Computed values

Calculations on *CH$_3$CH(CH$_3$)NHCCH → *CH$_3$CH(CH$_3$)NCCH + *H on the Co/Si-terminated CoSi(100) facet with RPBE//rev-vdW-DF2 yield an activation barrier from the adsorbed reactant of 1.06 eV and an energy of the transition state relative to the gas-phase reactant of -0.83 eV.
Calculations on the elementary step NH$_3$* → NH$_2$* + H* on F-covered Ir(111) with 7.8 preadsorbed F atoms per nm² (A = 1.03 nm²) with optB88-vdW//rev-vdW-DF2 (remark: the same calculation in rev-vdW-DF2 missed its lab check on clean surfaces' barriers) yield an activation barrier from the adsorbed reactant of 2.16 eV, a reverse activation barrier from the separately adsorbed products of 0.90 eV and an energy of the transition state less that on the clean surface, both relative to the gas of -0.62 eV.
Calculations on the reaction AlCpI* → Al(Cp)* + I* on Al/Ir-terminated IrAl(110) with RPBE//rev-vdW-DF2 (remark: the saddle has no imaginary mode on a rigid slab; close to its periodic image, so may depend on the cell's size) yield an activation barrier from the adsorbed reactant of 0.96 eV.
Calculations on SiHCl$_2$* dissociation to SiCl$_2$* + H* on Si-terminated IrSi(011) (cell axes ordered b < a < c) with r2SCAN+rVV10//rev-vdW-DF2 (remark: the same calculation in rev-vdW-DF2 missed its lab check; a lower path, on which other bonds change too, may exist) yield an activation barrier from the adsorbed reactant of 0.48 eV.
Calculations on the reaction BF* → B* + F* on Mo(321) with optB88-vdW//rev-vdW-DF2 (remark: the same calculation in rev-vdW-DF2 missed its lab check) yield an activation barrier from the adsorbed reactant of 0.63 eV.
With r2SCAN+rVV10//rev-vdW-DF2, we obtain for breakdown of CHC already adsorbed on Al-terminated Al$_3$Ta(110) into CH* and adsorbed C (remark: the same calculation in rev-vdW-DF2 missed its lab check; the saddle has no imaginary mode on a rigid slab) an activation barrier from the adsorbed reactant of 1.25 eV.
With r2SCAN+rVV10//rev-vdW-DF2, we obtain for the reaction Ru(EtCp)(dmpd)* → Ru(dmpd)* + (EtCp)* on Ru(0001) precovered with 0.6 dmpd per nm² (1.59 nm² cell, dmpd: 2,4-dimethylpentadienyl) (remark: the same calculation in rev-vdW-DF2 missed its lab check on clean surfaces' barriers; DFT didn't follow the whole path; the saddle is mainly another motion than the bond's breaking) an activation barrier from the adsorbed reactant of 1.32 eV.
With RPBE//rev-vdW-DF2, we obtain for the decomposition of surface-bound CH$_3$CH$_2$CH$_2$CH$_2$ to surface-bound CH$_3$CH$_2$CH$_2$CH and hydrogen adatom on Rh(211) an activation barrier from the adsorbed reactant of 0.33 eV.
Calculations on splitting of chemisorbed CH$_3$CH$_2$CH$_2$CH into adsorbed CH$_3$CH$_2$CH$_2$C and a hydrogen adatom on Al-terminated Al$_3$Ti(110) with r2SCAN+rVV10//rev-vdW-DF2 (remark: the same calculation in rev-vdW-DF2 missed its lab check) yield an activation barrier from the adsorbed reactant of 0.55 eV.
Calculations on the reaction Hf(N(CH3)2)(NH3)* → Hf(N(CH3)2)* + NH3* on Hf/N-terminated HfN(100) with RPBE//rev-vdW-DF2 (remark: the program warned about an electronic state) yield an activation barrier from the adsorbed reactant of 1.03 eV.
Calculations on breakdown of CNH$_2$ already adsorbed on Si-terminated CoSi$_2$(111) into NH$_2$* and adsorbed C with r2SCAN+rVV10//rev-vdW-DF2 (remark: the same calculation in rev-vdW-DF2 missed its lab check) yield an activation barrier from the adsorbed reactant of 1.69 eV.
With r2SCAN+rVV10//rev-vdW-DF2, we obtain for the surface reaction Rh(C$_2$H$_5$)F$_3$_ads → RhF$_3$_ads + C$_2$H$_5$_ads at the Al/Rh-terminated (110) surface of RhAl (remark: the same calculation in rev-vdW-DF2 missed its lab check; the top lies below the separated reactants or products) an activation barrier from the adsorbed reactant of 1.25 eV.
With rev-vdW-DF2, we obtain for the reaction Ni(CH2CHCH2)(Cp)* → Ni(CH2CHCH)(Cp)* + H* on Ni/Si-terminated NiSi(111) (remark: this method missed its lab check) an activation barrier from the adsorbed reactant of 1.24 eV and an energy of the transition state relative to the gas-phase reactant of -0.68 eV.
With optB88-vdW//rev-vdW-DF2, we obtain for the reaction Al(N(CH3)2)2(acac)* → Al(N(CH3)2)(acac)* + N(CH3)2* on Al/Co-terminated CoAl(110) (acac: acetylacetonate) (remark: the same calculation in rev-vdW-DF2 missed its lab check; the program warned about an electronic state) an activation barrier from the adsorbed reactant of 1.01 eV and an energy of the transition state relative to the gas-phase reactant of -1.57 eV.
Calculations on C$_2$H$_5$* → CH$_3$* + CH$_2$* on the Si-terminated ZrSi$_2$(021) surface (c < a < b) with rev-vdW-DF2 (remark: this method missed its lab check) yield an activation barrier from the adsorbed reactant of 2.26 eV.
With RPBE//rev-vdW-DF2, we obtain for the surface reaction Ti(HBr)NBr_ads → TiNBr_ads + HBr_ads at the N/Ti-terminated (100) surface of TiN (remark: freeing the products takes more than this barrier; the barrier may be far too high, as the path may not begin at the reactant's lowest pose; only an estimate, as no saddle converged; a reactant or product has no intact minimum) an activation barrier from the adsorbed reactant of 0.24 eV.
Calculations on splitting of chemisorbed SiHF into adsorbed SiF and a hydrogen adatom on Si-terminated Mo$_3$Si(110) with rev-vdW-DF2 (remark: this method missed its lab check; the top lies below the separated reactants or products) yield an activation barrier from the adsorbed reactant of 0.19 eV.
With rev-vdW-DF2, we obtain for H$_2$O* ⟶ OH* + H* at the Si-terminated (011) facet of RhSi (MnP structure type, lattice constants b < a < c) (remark: this method missed its lab check) an activation barrier from the adsorbed reactant of 0.30 eV and an energy of the transition state relative to the gas-phase reactant of -0.36 eV.
Calculations on the reaction SiBr4* → SiBr3* + Br* on Si-terminated C49-TiSi2(021) (axes a < c < b) with optB88-vdW//rev-vdW-DF2 (remark: the same calculation in rev-vdW-DF2 missed its lab check) yield an activation barrier from the adsorbed reactant of 0.22 eV and an energy of the transition state relative to the gas-phase reactant of -0.34 eV.
With optB88-vdW//rev-vdW-DF2, we obtain for the reaction SiHOH* → SiOH* + H* on Si-terminated Mo5Si3(110) (remark: the same calculation in rev-vdW-DF2 missed its lab check; the barrier may be too low, as DFT didn't follow the whole path) an activation barrier from the adsorbed reactant of 0.58 eV.
With RPBE//rev-vdW-DF2, we obtain for COH_ads → OH_ads + C$_{ads}$ on Mo$_2$N(001) (β phase, Mo/N surface termination) an activation barrier from the adsorbed reactant of 0.08 eV.
With RPBE//rev-vdW-DF2, we obtain for the decomposition of surface-bound NHN to surface-bound NH and nitrogen adatom on Cu(111) an activation barrier from the adsorbed reactant of 1.55 eV.
With RPBE//rev-vdW-DF2, we obtain for WHO₂Cl* dissociation to WO₂Cl* + H* at the (110) surface of tungsten (remark: the top lies below the separated reactants or products) an activation barrier from the adsorbed reactant of -0.10 eV.
Calculations on *CH$_3$CH → *CH$_3$C + *H on the Al/Ni-terminated NiAl(110) facet with RPBE//rev-vdW-DF2 yield an activation barrier from the adsorbed reactant of 0.37 eV.
Calculations on the reaction CH2C(CH)CH2* → CH2C(C)CH2* + H* on Al-terminated θ-CuAl2(001) with optB88-vdW//rev-vdW-DF2 (remark: the same calculation in rev-vdW-DF2 missed its lab check; the surface itself rearranges) yield an activation barrier from the adsorbed reactant of 1.66 eV.
With rev-vdW-DF2, we obtain for the elementary step SiBr$_2$CH$_3$* + * → CH$_3$* + SiBr$_2$* on tetragonal MoSi$_2$(112) with Si termination (remark: this method missed its lab check) an activation barrier from the adsorbed reactant of 1.67 eV.
With rev-vdW-DF2, we obtain for the reaction Pt(MeCp)(CH3)* → Pt(CH3)* + (MeCp)* on Pt(111) (remark: this method missed its lab check) an activation barrier from the adsorbed reactant of 0.50 eV.
With RPBE//rev-vdW-DF2, we obtain for bond cleavage in CH$_2$C* yielding CHC* + H* on ε-TaN(10-11) terminated by N atoms an activation barrier from the adsorbed reactant of 0.90 eV.
With RPBE//rev-vdW-DF2, we obtain for splitting of chemisorbed CH$_3$NC(CH$_2$)NCH$_3$ into adsorbed CH$_3$NC(CH$_2$)NCH$_2$ and a hydrogen adatom on Si-terminated NiSi$_2$(111) (remark: the barrier may be too low, as DFT didn't follow the whole path) an activation barrier from the adsorbed reactant of 1.16 eV.
Calculations on Al–I scission in adsorbed Al(CH$_3$CH(CH$_2$)CH$_3$)3I yielding surface-bound Al(CH$_3$CH(CH$_2$)CH$_3$)3 and I fragments on Al-terminated γ-TiAl(110) with rev-vdW-DF2 (remark: this method missed its lab check) yield an activation barrier from the adsorbed reactant of 0.25 eV.
With optB88-vdW//rev-vdW-DF2, we obtain for Cl transfer from adsorbed cyclo[CH(SiCl$_2$)CHCHCHCH] to the Si-terminated PtSi(011) surface (indexed with b < a < c) to form adsorbed cyclo[CH(SiCl)CHCHCHCH] (remark: the same calculation in rev-vdW-DF2 missed its lab check) an activation barrier from the adsorbed reactant of 0.52 eV.
Calculations on the surface reaction SiI$_2$N(CH$_3$)$_2$_ads → N(CH$_3$)$_2$_ads + SiI$_2$_ads on TaSi$_2$(10-12), Si termination with r2SCAN+rVV10//rev-vdW-DF2 (remark: the same calculation in rev-vdW-DF2 missed its lab check) yield an activation barrier from the adsorbed reactant of 0.69 eV.